Calculated properties

At the r2SCAN on HSE06 geometries level, a S atom occupying an O lattice site in beta-Ga$_{2}$O$_{3}$ (charge +1, spin 1/2, on the O site with 3 Ga at a mean 1.91 Å, about C1 symmetry, nucleus: Ga with 4 O at 1.82 to 1.87 Å, 2.98 Å from the atom with the most spin) (remark: this charge is never the stable one) shows a ⁶⁹Ga nuclear quadrupole coupling eQV_zz/h of 15.5 MHz and a spin density integrated over the atom's Voronoi cell of -0.004 electrons.
According to rev-vdW-DF2, the band of the Si-O stretch of O bonded to Hf and Si (mixed with the Hf-O stretch of O bonded to Hf and Si; one mode per cell) at the reacting site before the step Hf-O-H* + Ti(OMe)4 → Hf-O-Ti(OMe)3* + MeOH (earlier: HfCl4 binds at O-H and loses Cl as HCl, then H2O replaces the grafted group's Cl with OH, releasing HCl (three times)) on low-cristobalite SiO$_{2}$(101) (single-silanol coverage: 4.9 nm⁻²) (supercell cross-section 1.6 nm²) has an average length of the stretching bonds of 1.621 Å.
At the ωB97M-V//ωB97X-D3(BJ) level, the gas-phase dissociative ionization e⁻ + Cu(nacnac)(PF3) → Cu(PF3) + nacnac⁺ (rearranged) + 2 e⁻ (nacnac: N,N'-dimethyl-2,4-pentanediiminato) (remark: not checked against measurements) shows a 0 K thermochemical limit for the reaction of 8.83 eV.
According to ωB97M-V with measured sublimation enthalpies, the reaction W(C6H6)2(g) + 6 O2(g) → W(s) + 12 CO(g) + 6 H2(g) (remark: this method missed its lab check) has a ΔH$_{r}$ at 298 K of -17.52 eV.
According to r2SCAN on r2SCAN+rVV10 geometries, a Cl atom (bonded to Al of the surface) of intact adsorbed SnCl4 on bare α-Al2O3(0001) (coverage 0.73 per nm²) (remark: partly dissociated, with a bond stretched by over 18%; at best metastable, as a reacted form is lower) has a Bader atomic charge q(Cl) in the electronic ground state of -0.73 e, a final-state Bader charge of Cl, including the core-hole charge of 0.00 e and an adsorbate's uptake of Bader electrons in response to core ionisation (overstates the charge transfer) of 0.19.
According to HSE06 ΔSCF on r2SCAN geometries, a Zn atom (neighbours O at 1.91, 1.97, 2.00 and 2.07 Å; nearest metal Zn at 2.92 Å; 2.37 Å from the defect) at interstitial H (charge +1; as a hydroxyl; nearest metals Zn at 2.4 Å, Zn at 2.4 Å, In at 2.5 Å, In at 2.6 Å and Ga at 2.7 Å) in amorphous 2:1:2 indium-gallium-zinc oxide (remark: not checked against measurements; a learned potential made the glass; without the cell's charged background, about 0.2 eV higher per unit of positive charge) has a Zn 2p chemical shift in binding energy, referenced to the average of all Zn sites in the defect-free film of 0.54 eV.
At the r2SCAN+rVV10 on rev-vdW-DF2 geometries level, an ordered monolayer of the phosphonic acid C6H7O3P (R-PO(OH)2 → RPO3H* + ½ H2, R = phenyl) on bare Ni(111) surface (coverage 3.85 molecules nm⁻², 2 per surface cell) (remark: this kind of calculation missed its lab check; such changes were mostly too negative) shows a ΔΦ of -1.82 eV.
According to HSE06 + a hydrogenic model with r2SCAN's band mass, As on S's site in galena (PbS) in Fm-3m (remark: spin-orbit coupling matters here, and is left out; this method missed its lab check) has an acceptor level (0/-) above E$_{v}$ of 0.00 eV and an acceptor level (0/-) below E$_{c}$ of 0.80 eV.
According to binary-encounter-Bethe (BEB) theory on G0W0 levels//ωB97X-D3(BJ), gaseous MoCp(NO) (name: (cyclopentadienyl)(nitrosyl)molybdenum) (remark: not checked against measurements; a ground state's spin is unsure; spin-contaminated) has a total electron impact ionisation cross-section at 50 eV of 21.1 Å², a total electron impact ionisation cross-section at 70 eV of 22.2 Å², a total electron impact ionisation cross-section at 100 eV of 21.5 Å², a total electron impact ionisation cross-section at 200 eV of 17.2 Å², a total electron impact ionisation cross-section at 500 eV of 10.1 Å² and a total electron impact ionisation cross-section at 1000 eV of 6.16 Å².
According to r2SCAN, an O atom (bonded to 4 Zn; 2.65 Å from the defect) at an O vacancy (charge +2; the missing O was bonded to 5 Zn; nearest metals Zn at 2.3 Å, Zn at 2.3 Å, Zn at 2.4 Å, Zn at 2.6 Å and Zn at 2.7 Å) in amorphous Ga-Zn-O with Ga:Zn = 1:5 (remark: such values missed their lab check; a learned potential made the glass; includes a lasting rearrangement of the glass) has a ¹⁷O quadrupolar coupling constant C_Q of -3.08 MHz and an asymmetry η$_{Q}$ of the quadrupole coupling tensor of 0.56.
According to DD-PBE0 on r2SCAN geometries, an added Ti atom in a-Si$_{3}$N$_{4}$ (in charge state +4, E$_{F}$ = (E$_{VBM}$ + E$_{CBM}$)/2, averaged over the most favourable site per cell) (remark: not checked against measurements; a learned potential made the glass; the guest binds to a flaw of the glass in some cells) has a solution energy relative to a free titanium atom of -1.73 eV.
According to ωB97M-V/SMD//B3LYP-D4, the aqueous cleavage of the Ga-O bond of Ga(OH)F(H2O)-OGa(OH)2(H2O) (a cluster model of Ga2O3) by acid hydrolysis with H3O⁺ (3 further explicit waters, etchant at 1 mol/L, hydrolysis) (remark: this method missed its lab check; the change with temperature is unreliable; the metal has fewer neighbors than in many solids, so may react far more easily than its film; the metal may hold too few waters; ωB97M-V's barriers on metals are below measured ones; forms with a further bridge, which can be much lower, were left out) has an effective activation Gibbs energy at 80 °C (maximum rise above the lowest preceding minimum, reactants included) of 56.1 kJ mol⁻¹, a log10(k$_{Eyring}$/s⁻¹) per bond at 80 °C with 1 mol/L etchant of 4.6, an effective activation Gibbs energy at 160 °C (maximum rise above the lowest preceding minimum, reactants included) of 58.6 kJ mol⁻¹ and a log10(k$_{Eyring}$/s⁻¹) per bond at 160 °C with 1 mol/L etchant of 5.9.
According to r2SCAN ΔSCF on r2SCAN+rVV10 geometries, an O atom (bonded to C, and to Hf of the surface) of intact adsorbed dicobalt hexacarbonyl tert-butylacetylene on fluorinated monoclinic HfO2(-111), with 18.3 F per nm² (coverage 0.76 per nm²) (remark: its lab check passed, but had no case like this; the surface is metastable, as it has a lower form; a bond of the surface opens; less sure, as electrons probably drifted into a level that the hole pulls down) has an O 1s binding energy (referenced to the vacuum level of the adsorbate-free surface, calibrated to one measured line) of 539.67 eV, a binding energy offset of the oxygen 1s photoemission peak from the substrate's own peak of 1.83 eV and a final-state contribution to the O 1s core-level shift relative to the substrate peak of 0.42 eV.
According to r2SCAN, a Sc atom occupying a Zn lattice site in zinc-blende ZnSe (charge state +1) has a Se Bader charge averaged over 4 atoms located 2.6 Å from the center of the defect of -0.95 e and a Zn Bader charge averaged over 12 atoms located 4.1 Å from the center of the defect of 0.80 e.
At the optB86b-vdW on r2SCAN geometries level, vacancy-mediated Cr diffusion in Ti$_{2}$AlN in P6$_{3}$/mmc (on the Al sublattice, in a pair with one Al vacancy) (remark: the same calculation in r2SCAN missed its lab check) shows an activation energy of diffusion at a fixed vacancy concentration of 0.84 eV.
At the r2SCAN+rVV10 level, the etch step (*Ge)SiI3 + HCl(g) → *GeH + SiI3Cl(g) (HCl breaking the last Si-Ge back bond) on Ge(111) with a single hydrogen atom chemisorbed on each first-layer germanium atom (supercell cross-section 1.25 nm²) (remark: its k-points omit Γ, so the gap may be too wide) shows an E$_{LUMO}$ − E$_{vac}$ of the slab (after the step, any gaseous product desorbed) of -3.20 eV.
At the r2SCAN level, InGaZnO$_{4}$ (R3m) containing 1.4×10²¹ cm⁻³ of Re_Zn defects (11.1% of Zn sites) (crystal with Ga and Zn on separate layers, periodic array of neutral dopants, at the pristine r2SCAN lattice, dopant site point group 1, spin-orbit coupling not included) (remark: not checked against measurements; another form is close in energy, and other methods may prefer it) shows a total spin moment per impurity of 3.96 μ_B, a magnetisation projected onto the Re atom of 2.89 μ_B and a magnetic moment on the neighbours of Re of 0.41 μ_B.
According to DLPNO-CCSD(T)/CBS//B3LYP-D4 plus ωB97M-V/SMD solvation, acid hydrolysis of the Si–O bond in the SiO$_{2}$ cluster model Si(OSiH$_{3}$)(OH)$_{2}$-OSiH$_{3}$ by aqueous H$_{3}$O⁺ (1 additional explicit water molecule(s), etchant 1 mol/L, associative pathway) (remark: this method missed its lab check; with so few waters the separated reactants lie too high, so the etchant seems too reactive) has a free energy of the pre-reaction complex with respect to the isolated reactants at 25 °C of 25.0 kJ mol⁻¹, a ΔG of the adduct intermediate with respect to the separate reactants at 25 °C of 77.5 kJ mol⁻¹, a ΔG‡ of the second TS (Si–O scission with H transfer, 25 °C) measured from the separated reactants of 83.4 kJ mol⁻¹ and a free energy of the product complex with respect to the isolated reactants at 25 °C of 51.2 kJ mol⁻¹.
At the optB88-vdW//rev-vdW-DF2 level, Co(CO)$_{2}$(NO)* dissociation into Co(CO)$_{2}$* and NO* on Co(0001) (remark: this method puts whole depositions too far uphill; a ligand is bound by another atom than usual) shows a reaction energy E$_{rxn}$, non-interacting separate adsorbates of -0.17 eV.
At the HSE06 ΔSCF on r2SCAN+rVV10 geometries level, a Si atom (bonded to 3 C and Cl) of intact adsorbed SiMe3Cl on 4H-SiC (11$\bar{2}$0), clean (adsorbed at a surface density of 0.93 × 10¹⁴ per cm²) (remark: not checked against measurements; at best metastable, as a reacted form is lower; less sure, as electrons probably drifted into a level that the hole pulls down) shows a Si 2p3/2 binding energy shift relative to Si bonded to 3 C and one Cl in gas-phase SiMe3Cl of 0.28 eV.
At the HSE06 ΔSCF on r2SCAN geometries level, an O atom (neighbours Ga at 1.82 Å (which has 4 O), Ga at 1.97 Å (4 O), In at 2.10 Å (5 O); 2.28 Å from the defect) at an O vacancy (charge +2; the missing O was bonded to 1 In and 2 Ga; nearest metals Ga at 2.2 Å, In at 2.3 Å, Ga at 2.7 Å, Ga at 2.9 Å and Ga at 3.3 Å) in amorphous In-Ga oxide (In:Ga = 1:5) (remark: not checked against measurements; a learned potential made the glass; without the cell's charged background, about 0.2 eV higher per unit of positive charge) shows an O 1s chemical shift in binding energy, referenced to the average of all O sites in the defect-free film of 0.74 eV.
According to harmonic transition-state theory on RPBE//rev-vdW-DF2, the surface reaction CH$_{3}$OH_ads → CH$_{3}$O_ads + H_ads on Ru(0001) with 5.9 × 10¹⁴ cm⁻² of preadsorbed C$_{2}$H$_{5}$ (cell cross-section 1.02 nm^2) has a log10 of the backward rate constant in site⁻¹ s⁻¹ at 300 °C and unit coverages of 5.2 and a log10 of the unblocked reaction probability per gas-surface encounter at 300 °C (no blocking by the layer) of -16.9.
According to HSE06-D3(BJ)//r2SCAN+rVV10, the reaction BaCl2* → Ba vacancy + BaCl2(g) at a top Ba atom (originally bonded to 7 F) on BaF$_{2}$(111) facet (1.48 nm^2 surface supercell) (remark: not checked against measurements) has a desorption energy (E$_{des}$) of the etch product of 6.05 eV.
At the r2SCAN level, a free-standing 0.71 nm thick (111) film of Al3Sc in Pm-3m (3 atomic layers, with 3.5 F atoms/nm² adsorbed in an ordered layer on the top face, 300 K, current along [10-1]) (remark: not checked against measurements; for the clean film: very sensitive to the Fermi level) shows a ballistic conductance ratio G/G$_{clean}$ (same crystallographic direction) of 0.958.
At the r2SCAN+rVV10 level, a C atom (in C5H16NSi2; bonded to 3 H and Si; one of 5 alike) of reacted SiMe3(NHSiMe3) (split into C5H16NSi2 (on Pt) and CH3 (on Pt)) on clean Pt(111) surface (adsorbed at a surface density of 0.94 × 10¹⁴ per cm²) (remark: other products may be lower) shows a C-H bond distance of 1.09 Å, a C-Si bond distance of 1.88 Å and a height above the topmost non-hydrogen atom of the adsorbate-free surface of 3.5 Å.
According to r2SCAN, CuPd in Pm$\bar{3}$m ([111] tensile deformation with full transverse and shear relaxation) (remark: past the first instability in r2SCAN) has a volume change at 10% tensile strain of 4.7 %, a volume change at 12.5% tensile strain of 5.7 %, a volume change at 15% tensile strain of 6.8 %, a volume change at 17.5% tensile strain of 7.7 %, a volume change at 20% tensile strain of 8.7 % and a volume change at 22.5% tensile strain of 9.6 %.
At the transition-state theory with Eckart tunneling on PW6B95-D3(BJ)//ωB97X-D3(BJ) level, the gas-phase conversion of TaF$_{5}$ to Ta(PH$_{2}$)F$_{4}$ via protonolysis by PH$_{3}$ with release of HF (remark: the same calculation in ωB97M-V missed its lab check on rates) shows a log₁₀ of the rate coefficient in cm³ molecule⁻¹ s⁻¹ at 100 °C in the high-pressure limit of -30.3, a log₁₀ of the rate coefficient in cm³ molecule⁻¹ s⁻¹ at 200 °C in the high-pressure limit of -26.7, a log₁₀ of the rate coefficient in cm³ molecule⁻¹ s⁻¹ at 300 °C in the high-pressure limit of -24.3 and a log₁₀ of the rate coefficient in cm³ molecule⁻¹ s⁻¹ at 400 °C in the high-pressure limit of -22.5.
At the HSE06 level, a Ni atom occupying a Si lattice site in sinoite (Si$_{2}$N$_{2}$O) (charge -1, spin 3/2, about C1 symmetry, nucleus: Si with 1 O at 1.63 Å and 3 N at 1.69 to 1.73 Å, 3.05 Å from the atom with the most spin) (remark: the isotropic part lacks core polarization) shows a ²⁹Si principal hyperfine coupling constant (smallest in magnitude) of 0.12 MHz, a middle principal silicon-29 HFC value by magnitude of -0.62 MHz and a ²⁹Si A-tensor eigenvalue of greatest magnitude of -1.45 MHz.
At the PBEsol on r2SCAN geometries level, an extra Ti atom in amorphous HfO2 (mean over cells' lowest sites) (remark: not checked against measurements; a learned potential made the glass; an electronic state is unsure; this method may prefer other sites) shows a triple donor level (3+/2+) above E$_{v}$ of 2.65 eV.
According to PBEsol ΔSCF on HSE06 geometries, an In atom (bonded to 5 O at 2.07 to 2.18 Å; 2.6 Å from the defect's centre; 2.4 Å into the amorphous In2O3 from the interface) at an O vacancy (charge +2; at the interface) in a stack of a-HfO$_{2}$/a-In$_{2}$O$_{3}$ stack (remark: atoms' shifts narrowly missed their lab check; one small model of the interface; includes a wider rearrangement of the stack) has an In 3d chemical shift from the average binding energy in the bulk-like region of the amorphous In$_{2}$O$_{3}$ in the absence of the defect of -0.06 eV, an initial-state part of ΔE$_{B}$(In 3d) w.r.t. the mean E$_{B}$ of interior sites in amorphous In$_{2}$O$_{3}$ with the defect absent of -0.07 eV and a final-state relaxation component of the indium 3d photoemission shift from the average line inside the amorphous In$_{2}$O$_{3}$ before the defect is introduced of 0.01 eV.
At the harmonic transition-state theory on rev-vdW-DF2 level, the reaction AlH3(N(CH3)3)* → AlH3* + N(CH3)3* on Al/Ni-terminated NiAl(110) precovered with 0.6 iPr-amd per nm² (1.64 nm² cell, iPr-amd: N,N'-diisopropylacetamidinate) (remark: this method missed its lab check on clean surfaces' barriers; only an estimate, as no saddle converged; may be too fast, as any rise to the separated fragments isn't counted) shows a base-10 logarithm of the forward reaction rate constant in s⁻¹ at 200 °C of 6.1, a base-10 logarithm of the forward reaction rate constant in s⁻¹ at 300 °C of 7.3, a base-10 logarithm of the forward reaction rate constant in s⁻¹ at 400 °C of 8.1 and a log10 of the unblocked reaction probability per gas-surface encounter at 300 °C (no blocking by the layer) of 0.0.
According to r2SCAN on HSE06 geometries, a Ga substitutional in C in Fd$\bar{3}$m (charge 0, spin 1/2, about C3v symmetry, nucleus: C with 3 C at 1.49 to 1.50 Å and 1 Ga at 1.86 Å, with the most spin) has a spin density integrated over the atom's Voronoi cell of 0.282 electrons.